Simulation summary

CoPt8 (No. 139), ε_biax = +0.75% in the (001) plane by HSE06 => DOS within ~0.2 eV of E_F 0.586 states/eV per atom, spin polarisation in the vicinity of the Fermi level -5.04 %, largest single-site spin moment (m_max) 2.524 Bohr magnetons, ΔE vs. the undeformed cell 1.278 meV atom⁻¹, average of the two in-plane principal stresses (tension taken as positive) 1.955 GPa
TiCoAl5 (P4/mmm) by OFR2 => DOS within ~0.2 eV of E_F 0.376 states/eV per atom
ε-Ti2N (No. 136) by HSE06 => DOS within ~0.2 eV of E_F 0.357 states/eV per atom
VPt (No. 65) by r2SCAN => DOS within ~0.2 eV of E_F 0.866 states/eV per atom, mean carrier speed at the Fermi energy 3.096 10⁵ m/s
Sr3AlO (No. 221) by HSEsol => DOS within ~0.2 eV of E_F 0.445 states/eV per atom
PrRhSi (No. 129) by LDA+SOC (remark: 4f moments left out) => DOS within ~0.2 eV of E_F 0.891 states/eV per atom, largest single-site spin moment (m_max) 0.000 Bohr magnetons
HfSc3Co2 (Fmm2) by LDA => DOS within ~0.2 eV of E_F 1.270 states/eV per atom
TaRh (No. 10) by LDA => DOS within ~0.2 eV of E_F 0.948 states/eV per atom
Zr3Au2Cd (No. 123), in the unit cell of Zr3Au2In by HSE03+SOC => DOS within ~0.2 eV of E_F 0.936 states/eV per atom
IrPt2Al2 (No. 164), at 5 GPa by LDA => DOS within ~0.2 eV of E_F 0.236 states/eV per atom
YIrGa5 (No. 123) by r2SCAN => DOS within ~0.2 eV of E_F 0.257 states/eV per atom
Au3Ag3Sn2 (No. 187) by TM => DOS within ~0.2 eV of E_F 0.264 states/eV per atom
PtAsO2F6 (Cmmm) by rev-vdW-DF2 => DOS within ~0.2 eV of E_F 0.546 states/eV per atom, spin polarisation in the vicinity of the Fermi level -75.08 %, largest single-site spin moment (m_max) 0.408 Bohr magnetons
ScLa2Zn3 (No. 123) by HSE06 => DOS within ~0.2 eV of E_F 0.834 states/eV per atom
Co2PdSi2 (No. 127) by LDA => DOS within ~0.2 eV of E_F 0.536 states/eV per atom
TiSnTaSe6 (P3m1) by r2SCAN+rVV10 => DOS within ~0.2 eV of E_F 0.328 states/eV per atom